DFT results

orthorhombic Sc6SiS4 (Cmcm); r2SCAN+rVV10 (remark: the magnetic order is undecided); net moment 0.0 μB per atom
Gd2Ni3Si (P63/mmc); DFT-r2SCAN (remark: the magnetic order is undecided); net moment 0.0 μB per atom
YScBiO (P4/nmm); r2SCAN+rVV10 (remark: the magnetic order is undecided); net moment 0.2 μB per atom
trigonal ordered Ba0.25Ca1.75MgO3 (P3m1); PBE0; net moment 0.0 μB per atom
chalcopyrite CuGaTe2 (I-42d); DFT-r2SCAN; net moment 0.0 μB per atom
Zr4C2O (C2/m); r2SCAN+rVV10; net moment 0.0 μB per atom
triclinic AuSeO3 (P-1); r2SCAN+D4; net moment 0.0 μB per atom
Ba8Zn15SnO24 (Fmm2); r2SCANh; net moment 0.0 μB per atom
orthorhombic Ca2Nd2NiMnO8 (Cmme); DFT-r2SCAN (remark: 4f moments left out; the magnetic order is undecided); net moment 0.1 μB per atom
monoclinic La18Mn8AgSb36 (C2); DFT-r2SCAN (remark: the magnetic order is undecided); net moment 0.6 μB per atom
KLiMgTe2 (I-4m2); DFT-r2SCAN; net moment 0.0 μB per atom
Zr7TiMo16O64 (C2/m); rev-vdW-DF2; net moment 0.0 μB per atom
Ta3Al2C (P4132); DFT-PBEsol; net moment 0.0 μB per atom
MgHg3S4 (I-42m); DFT-HSE06; net moment 0.0 μB per atom
cubic Cu2HfGa (Fm-3m); DFT-r2SCAN; net moment 0.0 μB per atom
tetragonal ordered Ba0.2Sr0.8TiO3 (P4/mmm); DFT-HSE06; net moment 0.0 μB per atom
BaCaZnP2 (Cmc21); r2SCAN+rVV10; net moment 0.0 μB per atom
cubic InAl26P27 (F-43m); B3LYP; net moment 0.0 μB per atom
monoclinic Rb2TeSe4 (C2/m); DFT-r2SCAN; net moment 0.0 μB per atom
tetragonal LiTl2CuSe4 (I-4); DFT-HSE06; net moment 0.0 μB per atom
triclinic Zn7BeFe4(PO4)8 (P1); r2SCAN+U (remark: the magnetic order is undecided); net moment 0.3 μB per atom
NbBe16Sn7Ge8As32 (P-4); DFT-r2SCAN (remark: the magnetic order is undecided); net moment 0.0 μB per atom
DyAl (Pm-3m); DFT-r2SCAN (remark: 4f moments left out); net moment 0.0 μB per atom
tetragonal Mg4Cd11BeTe16 (I-42m); HSEsol; net moment 0.0 μB per atom
triclinic Ba15VGe16Si16 (P1); DFT-r2SCAN (remark: the magnetic order is undecided); net moment 0.1 μB per atom
tetragonal Ag2MgSiTe4 (I-42m); r2SCANh; net moment 0.0 μB per atom
tetragonal K10O3I4 (I4/mmm); DFT-r2SCAN; net moment 0.0 μB per atom
Y3Ru2Hg (P4/mmm); DFT-r2SCAN; net moment 0.0 μB per atom
Ag3CuGa20S32 (I-42m); DFT-HSE06; net moment 0.0 μB per atom
KLaPdO3 (Immm); DFT-r2SCAN; net moment 0.0 μB per atom
Ca2ZrTiGe2O10 (P-1); DFT-HSE06; net moment 0.0 μB per atom
monoclinic Li2Ni3AlO6 (C2); r2SCAN+U; net moment 0.0 μB per atom